Calculated properties

Sn2O3 (R-3), Sb on Sn's site
functional: the study of a defect in HSE06 (with r2SCAN+rVV10's lattice and size correction)
HSE06 defect acceptor level above the VBM: 2.18 eV
distance of the deepest charge transition level from the closer band edge, calculated with HSE06: 1.07 eV
EC − ED of the dopant (HSE06): 1.07 eV

O1-NiO2, nitrogen atom occupying an oxygen lattice site
functional: the study of a defect in HSE06 (with r2SCAN+rVV10's lattice and size correction)
HSE06 defect acceptor level above the VBM: 1.53 eV
distance of the deepest charge transition level from the closer band edge, calculated with HSE06: 0.97 eV

Ge4SeS3 (P-1), fluorine atom occupying a sulfur lattice site
functional: the study of a defect in HSE06 (with r2SCAN+rVV10's lattice and size correction)
HSE06 defect acceptor level above the VBM: 1.01 eV
distance of the deepest charge transition level from the closer band edge, calculated with HSE06: 0.63 eV
fluorine donor binding energy below the conduction band edge with the HSE06 hybrid functional: 0.63 eV

alpha-SrGe(PO4)2, fluorine atom occupying an oxygen lattice site
functional: the study of a defect in HSE06 (with r2SCAN's lattice and size correction)
HSE06 defect acceptor level above the VBM: 4.52 eV
distance of the deepest charge transition level from the closer band edge, calculated with HSE06: 2.03 eV
EC − ED of the dopant (HSE06): 2.03 eV

LaAg(IO3)4 (Cc), Cd on Ag's site
functional: the study of a defect in HSE06 (with r2SCAN+rVV10's lattice and size correction)
HSE06 defect acceptor level above the VBM: 2.75 eV
distance of the deepest charge transition level from the closer band edge, calculated with HSE06: 1.50 eV
EC − ED of the dopant (HSE06): 1.50 eV

BiSbS3 (Pnma), fluorine atom occupying a sulfur lattice site
functional: the study of a defect in HSE06 (with r2SCAN+rVV10's lattice and size correction)
HSE06 defect acceptor level above the VBM: 1.68 eV
distance of the deepest charge transition level from the closer band edge, calculated with HSE06: 0.08 eV
fluorine donor binding energy below the conduction band edge with the HSE06 hybrid functional: 0.08 eV

Cd2SnSiP4 (I-4), tantalum atom occupying a silicon lattice site
functional: the study of a defect in HSE06 (with r2SCAN's lattice and size correction)
HSE06 defect acceptor level above the VBM: 1.84 eV
distance of the deepest charge transition level from the closer band edge, calculated with HSE06: 0.86 eV
tantalum donor binding energy below the conduction band edge with the HSE06 hybrid functional: 0.86 eV

Zn2SnGeAs4 (I-4), chromium atom occupying a tin lattice site
functional: the study of a defect in HSE06 (with r2SCAN's lattice and size correction)
HSE06 defect acceptor level above the VBM: 0.43 eV
distance of the deepest charge transition level from the closer band edge, calculated with HSE06: 0.43 eV